Within r2SCAN meta-GGA, a neutral In vacancy (site 3 of 4) in In4Ga2P3As3 [Pm] (24-atom cell, from the pure elements) (remark: doubtful) is found to have an energy of formation of 3.41 eV.
A neutral Ga vacancy defect (next to 1 As and 3 P) in In₂GaP₂As [Pm] (24-atom cell, from the pure elements) was studied in MS-PBEl (remark: doubtful: it includes the strain energy of another functional's geometry), where its energy of formation equals 3.96 eV.
A neutral Br vacancy defect in a sheet of LuH₂Br (32-atom cell, from the pure elements) was studied in HSE06 hybrid DFT (remark: doubtful: it includes the strain energy of another functional's geometry), where its energy of formation equals 3.64 eV.
Within HSE06 hybrid DFT, a neutral P-on-Co antisite in MnCoP6 [C2/m] (32-atom cell, from the pure elements) (remark: doubtful: it includes the strain energy of another functional's geometry) is found to have an energy of formation of 2.79 eV.
Within HSE06 hybrid DFT, a neutral Sn vacancy defect (next to 4 Si) in SnSi₄C [Cm] (36-atom cell, from the pure elements) (remark: doubtful: it includes the strain energy of another functional's geometry) is found to have an energy of formation of 1.24 eV.
A neutral Ag vacancy defect (site 1 of 4) in Ag₇In₃ [P1̄] (30-atom cell, In-rich) was studied in PET-OMAD-S (machine-learned potential), where its energy of formation equals 0.43 eV.
Within GAM, a neutral Si vacancy defect in CaPt₂ZnSi [P4/nmm] (30-atom cell, from the pure elements) (remark: doubtful: it includes the strain energy of another functional's geometry) is found to have an energy of formation of 1.37 eV.
A neutral Se vacancy (site 2 of 5) in Cd8Se7Te [Pm] (32-atom cell, from the pure elements) was studied in SevenNet-l3i5+D3(BJ) (machine-learned potential), where its energy of formation equals 2.73 eV.
A neutral O vacancy defect (site 3 of 3) in Hf₃VO₈ [C2/m] (36-atom cell, from the pure elements) was studied in HSE06 hybrid DFT (remark: doubtful: it includes the strain energy of another functional's geometry), where its energy of formation equals 3.77 eV.
Within MACE-MPA-0 (machine-learned potential), a neutral Fe vacancy defect in Ta₃W₂Fe [P4/mmm] (24-atom cell, from the pure elements) is found to have an energy of formation of 2.42 eV.
Within HSE06 hybrid DFT, a neutral Au vacancy defect (4-fold site) in Ba₂Au₃Ga₄Ge [P4̄m2] (30-atom cell, from the pure elements) (remark: doubtful: it includes the strain energy of another functional's geometry) is found to have an energy of formation of 0.79 eV.
Within BEEF-vdW, a neutral Au vacancy defect (next to 8 Au and 4 Cu) in Au₅Ag₂Cu [C2/m] (32-atom cell, from the pure elements) (remark: doubtful: it includes the strain energy of another functional's geometry) is found to have an energy of formation of 0.15 eV.
A neutral Cr vacancy defect in CrPt [P4/mmm] (32-atom cell, Cr-rich) was studied in DFT (PBEsol) (remark: not the ground state; doubtful: the cells may be in different spin or electronic states, so their differences needn't come from the stated change), where its energy of formation equals -2.56 eV.
Within rev-vdW-DF2, a neutral Ir-on-Al antisite in Ta2IrAl3 [P63/mmc] (36-atom cell, from the pure elements) (remark: doubtful: it includes the strain energy of another functional's geometry) is found to have an energy of formation of -0.26 eV.
A neutral Se vacancy defect (next to 1 Cu and 3 Pd) in Pd₅CuSe₈ [I4̄m2] (28-atom cell, from the pure elements) was studied in r2SCAN+SOC (remark: doubtful: it includes the strain energy of another functional's geometry), where its energy of formation equals 1.24 eV.
A neutral Sn-on-Ru antisite defect in Ti₃Ru₂Sn₃ [P6̄2m] (24-atom cell, from the pure elements) was studied in HSE06 hybrid DFT (remark: doubtful: it includes the strain energy of another functional's geometry), where its energy of formation equals 2.17 eV.